r²SCAN gives cubic Li<sub>2</sub>Pt<sub>3</sub>P (P4<sub>1</sub>32, no. 213) a net magnetization of 0.00 μ_B/atom.

HSE06, with r2SCAN's spin-orbit correction predicts that tetragonal Cd<sub>4</sub>SeS<sub>3</sub> (I-42m, no. 121) has a calculated band gap energy E<sub>g</sub> of the photodiode material of 1.92 eV.

r²SCAN gives orthorhombic Ga<sub>6</sub>O<sub>3</sub>N<sub>4</sub> (Imm2, no. 44) a net magnetization of 0.00 μ_B/atom.

phonons at Γ and the response to a field (r2SCAN+rVV10) predicts that rhombohedral PbSb<sub>2</sub>Te<sub>4</sub> (R-3m, no. 166) (temperature: 600, bands: hse06, carriers: holes, doping: 19) has an ε<sub>static</sub> as supplied to AMSET of 156.1 and an effective polar phonon energy of 17 meV.

r2SCAN+rVV10 gives tetragonal ZnGa<sub>2</sub>SiSb<sub>4</sub> (I-42m, no. 121) a net magnetization of 0.00 μ_B/atom.

r2SCAN+rVV10 gives trigonal Ta<sub>9</sub>IrSb<sub>2</sub> (P-3, no. 147) a formation enthalpy of -0.23 eV/atom.

r²SCAN predicts that monoclinic ZnAs<sub>2</sub> (C2/c, no. 15) has a formation enthalpy of -0.20 eV/atom. Measurements on ZnAs2 (P21/c) find a formation enthalpy of -41.8 kJ/mol (single crystal, 298.15 K).

r²SCAN gives Y2InH (P4/nmm) (remark: the magnetic order is undecided) a net magnetization of 0.07 μ_B/atom.

r2SCAN's bands fitted to HSE06's (with spin-orbit coupling) gives orthorhombic CsCuO (Cmcm, no. 63) (temperature: 600, bands: hse06, carriers: holes, doping: 19) an E<sub>g</sub> used (HSE06+SOC) of 2.25 eV.

r2SCAN+rVV10 predicts that trigonal AgScS<sub>2</sub> (P3m1, no. 156) has a ΔE vs. competing phases of 14 meV atom⁻¹.

r²SCAN gives tetragonal Sc<sub>4</sub>HfN<sub>5</sub> (I4/m, no. 87) a r2SCAN resistivity of a square wire of width 8 nm at room temperature of 27.4 μΩ-cm.

r2SCAN+rVV10 predicts that monoclinic K<sub>3</sub>NaMg<sub>2</sub>Si<sub>2</sub>O<sub>8</sub> (C2, no. 5) has a formation enthalpy of -2.69 eV/atom.